Calculated properties

Ge2Nb2TaZr in P4mm, No. 99 by HSE06 -> calculated band gap 0.00 eV